| Formula | System | Method | Remark | Activation barrier from the separately adsorbed reactants [eV] |
|---|---|---|---|---|
| conversion of adsorbed CH2C(O)CHC(CH)O and adsorbed oxygen into adsorbed CH2C(O)CHC(C)O and adsorbed OH on Rh(100) | - | rev-vdW-DF2 | this method missed its lab check | 1.07 |
| reaction Ir(cod)(Cp)* + O* → Ir(Cp)* + cyclo[CH(O)CH2CH2CHCHCH2CH2CH]* on Ir(211) | cod: 1,5-cyclooctadiene | RPBE//rev-vdW-DF2 | an adsorbate's ring lies on the surface, and has nearly left its metal; the saddle is only one stage's, and another may be higher; the barrier may be far too high, as the path may not begin at the reactant's lowest pose; DFT didn't follow the whole path | 3.72 |
| reaction Ti(CH3)Cl3* + SiCl3* → Ti(CH3)Cl2* + SiCl4* on TiSi2(131) (C54) with a mixed Si/Ti termination (axis convention a < b < c) | - | r2SCAN+rVV10//rev-vdW-DF2 | the same calculation in rev-vdW-DF2 missed its lab check; the saddle has no imaginary mode on a rigid slab | 1.55 |
| Zn(C2H5)2* + WCl5* → Zn(C2H5)2Cl* + WCl4* on W(110) | - | RPBE//rev-vdW-DF2 | only an estimate, as no saddle converged | 0.59 |
| surface reaction SiH4* + I* → SiH3* + HI* on an Mo/Si-terminated tetragonal MoSi2(110) slab | - | optB88-vdW//rev-vdW-DF2 | the same calculation in rev-vdW-DF2 missed its lab check | 1.58 |
| step Zr(CH3)Cl3* + H* -> ZrCl3* + CH4* over Al-terminated D0₂₃ ZrAl3(110) | - | RPBE//rev-vdW-DF2 | - | 0.82 |
| the reaction H2O* + F* → HF* + OH* on Pt(111) | - | RPBE//rev-vdW-DF2 | a lower minimum lies just before the saddle; the saddle is mainly another motion than the bond's breaking; the top lies below the separated reactants or products | 0.01 |
| adsorbed NiHCl + adsorbed H → adsorbed NiCl + adsorbed H2 on Al-terminated Ni2Al3(10-11) | - | rev-vdW-DF2 | this method missed its lab check; the saddle is only one stage's, and another may be higher; DFT didn't follow the whole path | 0.81 |
| reaction Al(CH3)3Cl* + Cu* → Al(CH3)2Cl* + Cu(CH3)* on Al/Cu-terminated θ-CuAl2(101) | - | r2SCAN+rVV10//rev-vdW-DF2 | the same calculation in rev-vdW-DF2 missed its lab check; the barrier may be too low, as DFT didn't follow the whole path; a lower minimum lies just before the saddle | 0.40 |
| the reaction MoO2F2* + Zn* → MoO2F* + ZnF* on Mo(110) precovered with 14.3 Zn per nm² | 1.12 nm² cell | optB88-vdW//rev-vdW-DF2 | the same calculation in rev-vdW-DF2 missed its lab check on clean surfaces' barriers; the barrier may be too low, as DFT didn't follow the whole path; only an estimate, as no saddle converged | 0.33 |